Calculated properties

- Na2P2Te3S3 in Cm: PBE average nearest-neighbor distance at the 4-coordinate Na site 3.124 Å
- Na₄SiCO₆ in C2, #5: PBE average nearest-neighbor distance at the 4-coordinate Na site 2.422 Å